Formula & System & Method & Remark & Result \\
\hline
low-density amorphous InGaZnO$_{4}$ (4.75 g/cm³) & O atom (bonded to 1 In, 1 Ga and 1 Zn; 3.28 Å from the defect) at interstitial H (charge -1; as H on metal; nearest metals In at 1.7 Å, In at 3.0 Å, Ga at 3.2 Å, In at 3.3 Å and Zn at 3.6 Å) & r2SCAN meta-GGA & such values missed their lab check; a learned potential made the glass; usually not the lowest form at this charge & C_Q (e²qQ/h) of ¹⁷O 5.45 MHz; EFG asymmetry parameter η 0.17 \\
non-crystalline In–Ga–Zn oxide with [In]:[Ga]:[Zn] = 2:1:1 & O atom (bonded to 1 In, 1 Ga and 1 Zn at 1.85 to 2.11 Å), sample 2, generated by quenching, no defect introduced & r2SCAN with semicore states & such values missed their lab check; a learned potential made the glass & C_Q (e²qQ/h) of ¹⁷O 5.21 MHz \\
non-crystalline In–Ga–Zn oxide with [In]:[Ga]:[Zn] = 3:1:2 & O atom (bonded to 1 In, 2 Ga and 1 Zn at 1.99 to 2.25 Å), sample 7, generated by quenching, no defect introduced & r2SCAN meta-GGA & such values missed their lab check; a learned potential made the glass; the sign means little, as η is near 1 & C_Q (e²qQ/h) of ¹⁷O -3.20 MHz; EFG asymmetry parameter η 0.98 \\